Formula; Symmetry; Theory; Result
SrNbO3; #127; r2SCAN meta-GGA; "interband ε2 (0.5 eV) 1.0; interband ε2 (0.75 eV) 0.28; interband ε2 (1 eV) 0.11; interband ε2 (1.25 eV) 0.05; interband ε2 (1.5 eV) 0.03; interband ε2 (2 eV) 0.02"
Ca2NF (calcium nitride fluoride); #227; r2SCAN meta-GGA; "field gradient Vzz (Ca) 2.81 ×10²¹ V/m²; field gradient's asymmetry (Ca) 0.00; quadrupole coupling size (Ca) 2.78 MHz; highest NQR line (Ca) 0.595 MHz; field gradient Vzz (N) -1.10 ×10²¹ V/m²; field gradient's asymmetry (N) 0.00"
WICl3; #12; r2SCAN+U+rVV10 shifted to the HSE06 gap; "refractive index at long wavelengths 2.30; electronic permittivity 5.27; refractive index at 589 nm 2.26; birefringence at long wavelengths 0.220; birefringence at 589 nm 0.465; onset of direct absorption at 1 per μm 1.32 eV"
LaCuF6; #166; r2SCAN meta-GGA; net magnetic moment 0.0 μB/atom
RbOH·H2O; #14; HSE06 hybrid DFT; "calculated least direct gap 6.08 eV; calculated band gap with spin-orbit coupling 6.05 eV"
CaHfNi10; Pmmm; r2SCAN meta-GGA; "resistivity times mean free path along worst axis 15.4 ×10⁻¹⁶ Ω m²; spin polarisation of current 8 %"
ZnGe2P; #25; r2SCAN meta-GGA; "electrons per atom (filled shells, P 3p) 4.0; band centre from the Fermi level (filled shells, P 3p) -3.26 eV"
SnB2S4; #14; r2SCAN meta-GGA; "field gradient Vzz (Sn) 9.22 ×10²¹ V/m²; field gradient's asymmetry (Sn) 0.66"
LaRh2IrB; P4/mmm; r2SCAN meta-GGA; volume 16 Å³/atom
K2Ag2Au; Immm; r2SCAN meta-GGA; volume 28 Å³/atom
Pd4CuSn; #12; r2SCAN meta-GGA; "interband ε2 (0.5 eV) 48; interband ε2 (0.75 eV) 30; interband ε2 (1 eV) 25; interband ε2 (1.25 eV) 22; interband ε2 (1.5 eV) 19; interband ε2 (2 eV) 14"
NiWO4; P2/c; r2SCAN+U; "electrons per atom (filled shells, Ni 3d) 8.2; band centre from the valence band top (filled shells, Ni 3d) -2.34 eV; electrons per atom (filled shells, W 5d) 3.0; band centre from the valence band top (filled shells, W 5d) -4.37 eV; electrons per atom (filled shells, O 2p) 4.9; band centre from the valence band top (filled shells, O 2p) -2.90 eV"